Computed values

* Zn2IrGe (space group P6_3/mmc), (0001) face, film 12.3 angstroms in thickness: GGA-PBEsol DOS near E_F (about ±0.2 eV) 0.217 states/eV per atom
* RuVBaO6 (space group P312), (11-20) face, film 5.1 angstroms in thickness: r²SCAN (remark: not the ground state) surface energy γ 0.35 J m-2
* MgC2 (space group P42/mnm), Cd substituting for Mg, 1 in 16: PET-MAD-S 1.6 (machine-learned potential) substitutional energy 2.12 eV
* CuBa2P2O8 (space group C2/m), (001) face, film 6.6 angstroms in thickness: HSE (remark: not the ground state) magnetic moment per atom 0.08 μ_B/atom
* Ir4Sc5Mg (space group P4/mmm): r2SCAN+D3(BJ) formation energy from the elements -0.95 eV atom⁻¹
* SnIn2CdP4 (space group I-42m): PET-OMat-S (machine-learned potential) volume 26.3 Å^3/atom
* GaMoO4 (space group I4_1md), (110) face, film 9.2 angstroms in thickness: HSE03 magnetic moment per atom 0.17 μ_B/atom
* PdGeBi (space group C2/m), (100) surface, 13.1 Å film: HSE theoretical energy band gap 0.00 eV
* VMoO5 (space group P4/n), Au substituting for Mo, 1 in 4: HSE net spin magnetization integrated over the cell 1 Bohr magnetons, maximum site-projected spin moment 0.595 Bohr magnetons
* Si5CGe4 (space group I-4), substitutional vanadium impurity at the Si site (next to 1 C), 1 out of 15: GGA-PBEsol net spin magnetization integrated over the cell 1 Bohr magnetons, maximum site-projected spin moment 0.893 Bohr magnetons
* HgNaRb2F6 (space group Fm-3m), O_F center, 1 out of 24: r²SCAN (remark: doubtful: the cells may differ in a second way, such as a distortion that only some of them made, so their differences needn't come from the stated change) ⟨d⟩ from the doped site to its 2 NNs 2.136 Å, volumetric strain based on volume per atom -0.333 %
* MnNaRb2F6, (100)-cut slab, ~12 Å thick: GGA-PBEsol magnetic moment per atom 0.40 μ_B/atom
* Al7AgPt5Ru2 (space group Cm): r²SCAN DOS near E_F (about ±0.4 eV) 0.502 states/eV per atom
* SnKH (space group Ama2), (100) face, film 14.0 angstroms in thickness: r²SCAN theoretical energy band gap 0.17 eV
* Mo6NbTi (space group Amm2), V_Mo^0 center (site 1 of 4), supercell of 32 atoms: r²SCAN DOS near E_F (about ±0.4 eV) 0.735 states/eV per atom
* FeSnMgF6 (space group C2), (100) face, film 10.5 angstroms in thickness: PET-OMat-S (machine-learned potential) surface energy γ 0.37 J m-2
* InAl4AsSb4 (space group R3m): SevenNet-l3i5 (machine-learned potential) volume 30.1 Å^3/atom
* ordered Hf0.8Ti0.2C (space group I4/m), Sc_Ti center, 1 out of 4: r2SCAN+SOC DOS near E_F (about ±0.4 eV) 0.144 states/eV per atom
* CoBr2 (space group P-3m1): rVV10 volume 24.6 Å^3/atom
* Li3NaCs2As2 (space group Pm): r²SCAN theoretical largest spacing between adjacent energy levels near the Fermi level 0.951 eV, theoretical E_LUMO − E_HOMO 0.951 eV
* CaCo2SiGe (space group I4mm), Sn substituting for Si, 1 in 5: HSE DOS near E_F (about ±0.4 eV) 0.250 states/eV per atom
* Ga2NiBa (space group P2_1/m): r2SCAN+rVV10 DOS near E_F (about ±0.4 eV) 0.563 states/eV per atom
* hexagonal MnCoGe (space group P63/mmc), Au substituting for Mn, 1 in 12: r²SCAN DOS near E_F (about ±0.4 eV) 0.490 states/eV per atom, spin polarisation in the vicinity of the Fermi level -15.58 %, net spin magnetization integrated over the cell 48.54 Bohr magnetons, maximum site-projected spin moment 3.701 Bohr magnetons
* Mg2AgGaS4 (space group I-42m): HSE median of the energy distribution of optical transitions 7.857 eV
* Hf4NbS10 (space group C2/m), P substituting for S (site 3 of 5), 1 in 30: r2SCAN+D3(BJ) (remark: doubtful: the cells may differ in a second way, such as a distortion that only some of them made, so their differences needn't come from the stated change) substitutional energy 1.68 eV
* Ni3Pt (space group P6_3/mmc), Mn_Ni center, 1 out of 18: GGA-PBEsol DOS near E_F (about ±0.4 eV) 1.547 states/eV per atom, spin polarisation in the vicinity of the Fermi level -47.80 %, net spin magnetization integrated over the cell 16.96 Bohr magnetons, maximum site-projected spin moment 3.166 Bohr magnetons
* Cs2Sb (space group Pnma), neutral Sb vacancy (11-fold site), 48-atom cell: r²SCAN theoretical largest spacing between adjacent energy levels near the Fermi level 0.365 eV, theoretical E_LUMO − E_HOMO 0.018 eV
* AgRbH2Br4 (space group I222), (010) face, film 12.1 angstroms in thickness: HSE theoretical energy band gap 4.39 eV
* cotunnite-type MnF2, V_F^0 center (3-fold site), Mn-rich case, periodic cell with 24 atoms: HSE (remark: not the ground state; doubtful: it includes the strain energy of another functional's geometry) defect formation enthalpy ΔH_f 1.35 eV
* tetragonal GeO2, (100) face, film 4.4 angstroms in thickness: r²SCAN ionization energy 9.02 eV
* Co5FeGe3 (space group P6_3/mcm), Ge_Fe^0 center, 36-atom simulation cell, with respect to the elemental phases: MACE-MPA-0 (machine-learned potential) (remark: doubtful: the cells may differ in a second way, such as a distortion that only some of them made, so their differences needn't come from the stated change) defect formation enthalpy ΔH_f 0.27 eV
* MoO3-II (space group P21/m), Zn substituting for Mo, 25% Zn: PBEsol+SOC net spin magnetization integrated over the cell 3.999 Bohr magnetons, maximum site-projected spin moment 1.342 Bohr magnetons, largest magnitude of the atomic orbital moment μ_L 0.011 Bohr magnetons